Simulation summary

an extra Sn atom in silicon-rich hydrogenated amorphous silicon nitride (SiN:H) with 13% H, charge +1, Fermi level at mid-gap, mean over cells' lowest sites; r2SCAN+rVV10 on r2SCAN geometries (remark: not checked against measurements; the glass is a bond-switching model); heat of solution relative to bulk Sn: 2.29 eV; incorporation energy relative to an isolated Sn atom: -1.10 eV